Simulation summary

* WMoPt2 (Pmm2), Cr substituting for Mo, 1 in 8: r²SCAN lattice parameter a 2.729 Å, b 4.469 Å, c-axis length 4.946 Å, average bond length at the dopant site (12 nearest neighbors) 2.751 Å, atomic volume change ΔΩ/Ω0 -0.676 %